Relaxed structures from a DFT study of BCl3 adsorbed on α-cristobalite SiO2(101) with 4.9 Cl per nm²

They can include metastable forms and reference structures, such as a clean host or a free molecule. Learned potentials proposed many of the starting structures, and made any amorphous part.

A slab (BCl11H8O56Si32), relaxed in r2SCAN+rVV10 with the first 40 atoms held:
108
Lattice="12.8567 0 0 -2.0524 12.6918 0 0 0 30" pbc="T T F"
H 7.08 2.814 5
H 3.353 5.987 5
H -0.375 9.16 5
H 8.755 12.333 5
H 1.73 0.184 5.474
H 10.859 3.357 5.474
H 7.132 6.53 5.474
H 3.405 9.703 5.474
O 5.86 1.102 6.332
O 2.133 4.275 6.332
O 11.262 7.448 6.332
O 7.535 10.621 6.332
Si 6.589 2.542 6.355
Si 2.862 5.715 6.355
Si -0.866 8.888 6.355
Si 8.264 12.061 6.355
Si 2.254 0.294 6.843
O 9.267 0.518 6.773
Si 11.383 3.467 6.843
O 5.539 3.691 6.773
Si 7.656 6.64 6.843
O 1.812 6.864 6.773
Si 3.929 9.813 6.843
O 10.941 10.037 6.773
O 0 2.816 6.898
O 9.129 5.989 6.898
O 5.402 9.162 6.898
O 1.675 12.335 6.898
Si 5.232 0.017 7.345
O 2.383 1.84 7.29
Si 1.505 3.19 7.345
O 11.512 5.013 7.29
Si 10.634 6.363 7.345
O 7.785 8.186 7.29
Si 6.907 9.536 7.345
O 4.058 11.358 7.29
O 7.806 2.577 7.414
O 4.078 5.75 7.414
O 0.351 8.923 7.414
O 9.48 12.096 7.414
Si 9.104 1.719 7.844
Si 5.376 4.891 7.844
Si 1.649 8.065 7.842
Si 10.778 11.237 7.841
O 10.408 2.674 7.865
O 6.679 5.847 7.866
O 2.953 9.02 7.865
O -0.775 12.193 7.865
O 5.267 0.64 8.838
O 1.534 3.822 8.832
O 10.668 7.005 8.831
O 6.94 10.159 8.835
O 8.907 1.125 9.33
O 5.185 4.282 9.325
O 1.447 7.458 9.321
O 10.575 10.628 9.319
Si 4.765 0.385 10.35
Si 1.033 3.56 10.343
O 9.435 5.286 10.333
Si 10.162 6.73 10.338
Si 6.438 9.909 10.347
O 0.308 2.119 10.379
O 5.7 8.475 10.4
O 1.976 11.642 10.389
O 11.037 0.621 10.813
Si 9.562 1.28 10.801
O 3.724 1.545 10.771
O 7.312 3.79 10.826
Si 5.836 4.447 10.796
O -0.012 4.709 10.777
O 3.581 6.956 10.797
Si 2.107 7.617 10.787
O 9.116 7.873 10.789
O -0.143 10.127 10.791
Si -1.617 10.786 10.784
O 5.4 11.072 10.759
O 9.71 2.835 11.215
O 5.984 6.005 11.19
O 2.259 9.174 11.19
O -1.47 12.343 11.185
Si 12.53 0.973 11.316
Si 8.807 4.164 11.304
Si 5.064 7.32 11.324
Si 1.341 10.49 11.317
O 6.006 0.446 11.381
O 2.284 3.63 11.359
O 11.404 6.782 11.369
O 7.69 9.971 11.364
O 8.606 0.513 11.843
Si 3.561 2.761 11.824
O 4.879 3.687 11.844
Si -0.165 5.927 11.831
O 1.15 6.858 11.834
Si 8.967 9.103 11.832
O 10.29 10.021 11.833
Si 5.241 12.274 11.832
Cl 12.495 1.585 13.242
Cl 8.8 4.881 13.198
Cl 1.269 11.094 13.245
Cl 4.992 7.906 13.256
Cl 3.259 2.066 13.692
Cl -0.423 5.242 13.708
Cl 8.689 8.446 13.717
Cl 4.979 11.53 13.686
Cl 6.599 2.386 14.617
Cl 9.451 1.539 15.111
B 8.1 2.569 15.479
Cl 8.24 3.776 16.726

A slab (BCl11H8O56Si32), relaxed in r2SCAN+rVV10 with the first 40 atoms held:
108
Lattice="12.8567 0 0 -2.0524 12.6918 0 0 0 30" pbc="T T F"
H 7.08 2.814 5
H 3.353 5.987 5
H -0.375 9.16 5
H 8.755 12.333 5
H 1.73 0.184 5.474
H 10.859 3.357 5.474
H 7.132 6.53 5.474
H 3.405 9.703 5.474
O 5.86 1.102 6.332
O 2.133 4.275 6.332
O 11.262 7.448 6.332
O 7.535 10.621 6.332
Si 6.589 2.542 6.355
Si 2.862 5.715 6.355
Si -0.866 8.888 6.355
Si 8.264 12.061 6.355
Si 2.254 0.294 6.843
O 9.267 0.518 6.773
Si 11.383 3.467 6.843
O 5.539 3.691 6.773
Si 7.656 6.64 6.843
O 1.812 6.864 6.773
Si 3.929 9.813 6.843
O 10.941 10.037 6.773
O 0 2.816 6.898
O 9.129 5.989 6.898
O 5.402 9.162 6.898
O 1.675 12.335 6.898
Si 5.232 0.017 7.345
O 2.383 1.84 7.29
Si 1.505 3.19 7.345
O 11.512 5.013 7.29
Si 10.634 6.363 7.345
O 7.785 8.186 7.29
Si 6.907 9.536 7.345
O 4.058 11.358 7.29
O 7.806 2.577 7.414
O 4.078 5.75 7.414
O 0.351 8.923 7.414
O 9.48 12.096 7.414
Si 9.103 1.718 7.841
Si 5.377 4.892 7.844
Si 1.649 8.064 7.845
Si 10.778 11.238 7.841
O 10.407 2.674 7.866
O 6.68 5.847 7.865
O 2.952 9.02 7.865
O -0.775 12.193 7.865
O 5.266 0.64 8.835
O 1.538 3.815 8.838
O 10.661 6.998 8.831
O 6.939 10.177 8.831
O 8.901 1.109 9.32
O 5.182 4.298 9.331
O 1.458 7.455 9.326
O 10.576 10.632 9.321
Si 4.766 0.384 10.346
Si 1.035 3.556 10.349
Si 10.164 6.734 10.342
O 5.71 8.457 10.338
Si 6.436 9.901 10.339
O 0.301 2.119 10.383
O 9.44 5.291 10.376
O 1.979 11.64 10.396
O 11.039 0.608 10.794
Si 9.565 1.267 10.784
O 3.723 1.543 10.76
O 7.311 3.796 10.817
Si 5.836 4.455 10.802
O -0.006 4.712 10.776
O 3.588 6.963 10.826
Si 2.111 7.616 10.797
O 9.118 7.88 10.78
O -0.146 10.13 10.794
Si -1.62 10.79 10.787
O 5.391 11.046 10.791
O 9.713 2.824 11.184
O 5.982 6.008 11.219
O 2.253 9.173 11.197
O -1.469 12.346 11.192
Si 12.523 0.971 11.317
Si 8.806 4.147 11.316
Si 5.08 7.339 11.314
Si 1.337 10.49 11.322
O 6.015 0.451 11.365
O 2.278 3.612 11.379
O 11.419 6.806 11.353
O 7.68 9.958 11.367
O 8.615 0.504 11.835
Si 3.567 2.751 11.823
O 4.88 3.681 11.84
Si -0.168 5.932 11.826
O 1.156 6.851 11.846
Si 8.966 9.1 11.831
O 10.283 10.028 11.835
Si 5.241 12.275 11.834
Cl 12.458 1.582 13.243
Cl 8.781 4.762 13.241
Cl 5.072 8.054 13.203
Cl 1.263 11.086 13.252
Cl 3.313 2.009 13.684
Cl -0.486 5.248 13.693
Cl 8.708 8.418 13.71
Cl 4.962 11.621 13.719
Cl 2.913 5.548 14.523
Cl 5.769 4.741 15.043
B 4.096 4.746 15.517
Cl 3.603 3.97 16.993

A slab (BCl11H8O56Si32), relaxed in r2SCAN+rVV10 with the first 40 atoms held:
108
Lattice="12.8567 0 0 -2.0524 12.6918 0 0 0 30" pbc="T T F"
H 7.08 2.814 5
H 3.353 5.987 5
H -0.375 9.16 5
H 8.755 12.333 5
H 1.73 0.184 5.474
H 10.859 3.357 5.474
H 7.132 6.53 5.474
H 3.405 9.703 5.474
O 5.86 1.102 6.332
O 2.133 4.275 6.332
O 11.262 7.448 6.332
O 7.535 10.621 6.332
Si 6.589 2.542 6.355
Si 2.862 5.715 6.355
Si -0.866 8.888 6.355
Si 8.264 12.061 6.355
Si 2.254 0.294 6.843
O 9.267 0.518 6.773
Si 11.383 3.467 6.843
O 5.539 3.691 6.773
Si 7.656 6.64 6.843
O 1.812 6.864 6.773
Si 3.929 9.813 6.843
O 10.941 10.037 6.773
O 0 2.816 6.898
O 9.129 5.989 6.898
O 5.402 9.162 6.898
O 1.675 12.335 6.898
Si 5.232 0.017 7.345
O 2.383 1.84 7.29
Si 1.505 3.19 7.345
O 11.512 5.013 7.29
Si 10.634 6.363 7.345
O 7.785 8.186 7.29
Si 6.907 9.536 7.345
O 4.058 11.358 7.29
O 7.806 2.577 7.414
O 4.078 5.75 7.414
O 0.351 8.923 7.414
O 9.48 12.096 7.414
Si 9.103 1.718 7.843
Si 5.377 4.891 7.845
Si 1.648 8.065 7.841
Si 10.778 11.237 7.842
O 10.408 2.672 7.866
O 6.679 5.848 7.865
O 2.953 9.019 7.866
O -0.775 12.193 7.866
O 5.266 0.642 8.837
O 1.531 3.816 8.835
O 10.671 7.003 8.831
O 6.945 10.163 8.834
O 8.899 1.117 9.325
O 5.19 4.291 9.33
O 1.444 7.457 9.319
O 10.576 10.631 9.322
Si 4.764 0.378 10.348
Si 1.032 3.554 10.347
O 9.441 5.28 10.332
Si 10.166 6.724 10.338
Si 6.441 9.9 10.342
O 0.306 2.113 10.391
O 5.708 8.462 10.376
O 1.978 11.633 10.379
O 11.033 0.61 10.796
Si 9.56 1.273 10.791
O 3.717 1.529 10.777
O 7.317 3.796 10.832
Si 5.84 4.447 10.804
O -0.01 4.704 10.782
O 3.581 6.955 10.788
Si 2.107 7.615 10.784
O 9.117 7.865 10.788
O -0.145 10.127 10.797
Si -1.62 10.784 10.789
O 5.401 11.059 10.762
O 9.714 2.827 11.2
O 5.975 6.002 11.218
O 2.258 9.17 11.189
O -1.477 12.339 11.199
Si 12.518 0.967 11.321
Si 8.816 4.16 11.309
Si 5.062 7.323 11.315
Si 1.341 10.488 11.315
O 6.007 0.437 11.376
O 2.287 3.624 11.36
O 11.407 6.779 11.37
O 7.688 9.96 11.365
O 8.607 0.511 11.842
Si 3.562 2.752 11.823
O 4.884 3.668 11.838
Si -0.161 5.925 11.833
O 1.154 6.854 11.833
Si 8.966 9.092 11.833
O 10.288 10.013 11.835
Si 5.243 12.266 11.827
Cl 12.444 1.577 13.247
Cl 8.83 4.85 13.206
Cl 4.977 7.969 13.229
Cl 1.281 11.1 13.241
Cl 3.255 2.065 13.696
Cl -0.408 5.245 13.714
Cl 8.684 8.43 13.715
Cl 4.986 11.541 13.688
Cl 6.847 2.237 14.759
Cl 5.531 4.945 14.976
B 5.756 3.325 15.569
Cl 4.912 2.798 16.996

A slab (BCl11H8O56Si32), relaxed in r2SCAN+rVV10 with the first 40 atoms held:
108
Lattice="12.8567 0 0 -2.0524 12.6918 0 0 0 30" pbc="T T F"
H 7.08 2.814 5
H 3.353 5.987 5
H -0.375 9.16 5
H 8.755 12.333 5
H 1.73 0.184 5.474
H 10.859 3.357 5.474
H 7.132 6.53 5.474
H 3.405 9.703 5.474
O 5.86 1.102 6.332
O 2.133 4.275 6.332
O 11.262 7.448 6.332
O 7.535 10.621 6.332
Si 6.589 2.542 6.355
Si 2.862 5.715 6.355
Si -0.866 8.888 6.355
Si 8.264 12.061 6.355
Si 2.254 0.294 6.843
O 9.267 0.518 6.773
Si 11.383 3.467 6.843
O 5.539 3.691 6.773
Si 7.656 6.64 6.843
O 1.812 6.864 6.773
Si 3.929 9.813 6.843
O 10.941 10.037 6.773
O 0 2.816 6.898
O 9.129 5.989 6.898
O 5.402 9.162 6.898
O 1.675 12.335 6.898
Si 5.232 0.017 7.345
O 2.383 1.84 7.29
Si 1.505 3.19 7.345
O 11.512 5.013 7.29
Si 10.634 6.363 7.345
O 7.785 8.186 7.29
Si 6.907 9.536 7.345
O 4.058 11.358 7.29
O 7.806 2.577 7.414
O 4.078 5.75 7.414
O 0.351 8.923 7.414
O 9.48 12.096 7.414
Si 9.105 1.718 7.845
Si 5.375 4.892 7.841
Si 1.649 8.064 7.842
Si 10.778 11.238 7.842
O 10.407 2.675 7.865
O 6.68 5.846 7.865
O 2.953 9.02 7.865
O -0.775 12.192 7.865
O 5.259 0.642 8.835
O 1.544 3.833 8.83
O 10.671 6.989 8.834
O 6.94 10.162 8.837
O 8.918 1.116 9.33
O 5.172 4.284 9.319
O 1.448 7.458 9.322
O 10.574 10.637 9.324
Si 4.766 0.382 10.349
O 0.312 2.107 10.322
Si 1.038 3.551 10.336
Si 10.17 6.727 10.344
Si 6.441 9.903 10.349
O 9.434 5.291 10.38
O 5.708 8.466 10.387
O 1.99 11.632 10.396
O 11.044 0.623 10.835
Si 9.566 1.275 10.804
O 3.721 1.531 10.783
O 7.308 3.782 10.789
Si 5.835 4.444 10.783
O -0.012 4.69 10.789
O 3.586 6.956 10.794
Si 2.11 7.611 10.789
O 9.131 7.887 10.765
O -0.143 10.132 10.789
Si -1.617 10.791 10.789
O 5.4 11.057 10.78
O 9.706 2.831 11.213
O 5.988 5.999 11.186
O 2.252 9.165 11.202
O -1.467 12.347 11.197
Si 12.545 0.987 11.297
Si 8.789 4.15 11.317
Si 5.071 7.316 11.317
Si 1.34 10.486 11.322
O 6.02 0.456 11.361
O 2.277 3.601 11.37
O 11.418 6.787 11.364
O 7.69 9.963 11.372
O 8.613 0.503 11.844
Si 3.568 2.751 11.833
O 4.881 3.685 11.833
Si -0.161 5.918 11.833
O 1.162 6.837 11.834
Si 8.974 9.098 11.825
O 10.29 10.027 11.841
Si 5.24 12.274 11.834
Cl 12.576 1.694 13.194
Cl 8.703 4.787 13.233
Cl 5.006 7.919 13.245
Cl 1.253 11.094 13.248
Cl 3.321 2.073 13.714
Cl -0.444 5.257 13.715
Cl 8.708 8.379 13.69
Cl 4.93 11.584 13.7
Cl 8.524 11.716 14.732
Cl 9.29 1.732 15.084
B 10.527 0.584 15.504
Cl 11.709 0.987 16.717
